Simulation summary

PBE0-D3(BJ)//ωB97X-D3(BJ) gives the gas-phase dissociative ionization e⁻ + IrCp(OH2) → IrCp + H2O⁺ + 2 e⁻ (remark: not checked against measurements; a ground state's spin is unsure) a thermochemical threshold E_th(0 K) of 13.28 eV. r²SCAN + defect scattering theory predicts that off-center Cl on the Ru site in Ru₂Al₃ (#139) (remark: not checked against measurements) has a direction-averaged residual resistivity per atomic percent in the dilute limit of 61.9 μΩ cm per at.%, a residual resistivity increase per at.% of defects along [100], dilute limit of 49.5 μΩ cm per at.% and a c-axis residual resistivity per atomic percent in the dilute limit of 86.7 μΩ cm per at.%. HSE06 on r²SCAN+rVV10 geometries predicts that wurtzite AlN with 8.33% Gd on the cation sublattice ((0001) film at +2% biaxial strain, one quasi-random Al44Gd4N48 cell, lowest unconstrained path found for polarization reversal in 48 formula units) (remark: not checked against measurements) has a ferroelectric switching barrier of 64.2 meV per formula unit. HSE06 ΔSCF on r²SCAN geometries gives a C atom occupying an O lattice site next to an O vacancy defect in alpha-alumina (#167) (charge +2, atom: C with 1 O at 1.75 Å and 3 Al at 1.96 to 2.13 Å, part of the defect) (remark: such values missed their lab check) a C 1s core-level shift with respect to C_Al in the +1 charge state of -7.49 eV. rev-vdW-DF2//r²SCAN+rVV10 gives the reaction Br(g) → Br(surface) on Al(111) + 1.2 Br/nm² (adsorbed on the bare surface) (0.83 nm² cell) (remark: r2SCAN+rVV10 missed its lab check) a mean energy change of the reaction on going from zero to this coverage of -3.05 eV. DFT-LDA predicts that Sc-substituted polar orthorhombic Hf₀.₅Zr₀.₅O₂ with Sc on 12.5% of cation sites and 3.12% of the O sites vacant to compensate it (stress-free, one quasi-random Hf14Zr14Sc4O62 cell, single domain, axis 1 the long one and 3 along the polarization as counted from fluorite) (remark: not checked against measurements; the polar phase is strongly distorted) has a C11 of 360 GPa, a C22 of 420 GPa, a C33 of 423 GPa, a C23 of 144 GPa, a C13 of 119 GPa and a C12 of 149 GPa. RPBE//rev-vdW-DF2 predicts that the reaction cyclo[CH(Si)CHCHCHCH]* → (Cp)* + Si* on Si-terminated MnP-type RhSi(011) (axes b < a < c) has a reaction barrier measured from the adsorbed reactant of 0.40 eV. r²SCAN+rVV10 predicts that layered hexagonal phase of Ga₀.₇₅Sc₀.₂₅N with an aluminum cation fraction of 50%, constrained to stay flat (stress-free, one quasi-random Al24Sc12Ga12N48 cell) (remark: not checked against measurements) has a total energy difference with respect to the wurtzite phase of 172.1 meV per formula unit. PBE0-D3(BJ)//ωB97X-D3(BJ) predicts that gaseous SnH2(iPr) (name: dihydrido(isopropyl)tin) (remark: not checked against measurements) has a vertical IE of 7.62 eV, an adiabatic ionization energy of 6.91 eV, an electron affinity (vertical) of 1.12 eV, an adiabatic electron affinity of 1.72 eV and an anion vertical electron detachment energy (VEDE) of 2.10 eV. r²SCAN+rVV10 predicts that one Xe atom in amorphous silicon nitride with 20 at.% incorporated H (SiN:H, simulated as Si₄₄N₆₂H₂₆) (at one cell's bottleneck, in a ring of 7 Si and 7 N atoms, centred 1.38 Å from the nearest atom of the undisturbed glass, closest contact Xe to H 2.28 Å, at the transition state) (remark: the glass is a bond-switching model; bonds of the glass change) has a q_Bader(Xe) of 0.05 e, a displacement of the most displaced atom of the amorphous host of 2.50 Å and a host strain energy of 3.25 eV. r²SCAN predicts that B at a substitutional site next to Sb at a substitutional site in diamond cubic silicon (in its lowest form at each charge) has a relaxation volume ΔV_rel of the 0 charge state of -5.5 Å^3, a slope of the defect formation energy versus biaxial strain in the (001) plane (tensile positive) for charge state 0 of 42 meV/%, a strain derivative of the defect formation energy for uniaxial stress along [110] (tensile strain positive), charge state 0, minimum over defect orientations of 15 meV/% and a maximum ∂E_form/∂ε over orientations, uniaxial tension along [110] with lateral relaxation, charge state 0 of 25 meV/%. B3LYP-D4/C-PCM with no outer waters gives the [CeCl(H₂O)₇]2+ cation in aqueous media (dodecahedral, doublet) an interatomic distance between bonded cerium and chlorine atoms of 2.807 Å, a r_min(Ce–O_water) of 2.549 Å and a longest Ce–O(H2O) bond of 2.598 Å.